DFT results

a-ZrO₂–GaPt interface | r2SCAN (remark: a learned potential made the glass) | work function of the parted electrode 4.47 eV | unrelaxed work of separation 1.31 J/m²
a-ZrO₂–Ru₃Pt interface | r2SCAN (remark: a learned potential made the glass) | work function of the parted electrode 4.70 eV | unrelaxed work of separation 1.89 J/m²
a-ZrO₂–IrW interface | r2SCAN (remark: a learned potential made the glass) | work function of the parted electrode 4.53 eV | unrelaxed work of separation 3.08 J/m²
a-Al₂O₃–La₃Ti interface | r2SCAN (remark: a learned potential made the glass) | work function of the parted electrode 2.69 eV
a-HfO₂–Zr₃Si interface | r2SCAN (remark: a learned potential made the glass) | work function of the parted electrode 3.35 eV | unrelaxed work of separation 3.27 J/m²
a-ZrO₂–In interface | r2SCAN (remark: a learned potential made the glass) | work function of the parted electrode 3.93 eV | unrelaxed work of separation 0.349 J/m²
a-HfO₂–Co interface | r2SCAN (remark: a learned potential made the glass) | work function of the parted electrode 4.31 eV | unrelaxed work of separation 2.12 J/m²
a-ZrO₂–Ba₃Pt interface | r2SCAN (remark: a learned potential made the glass) | work function of the parted electrode 2.34 eV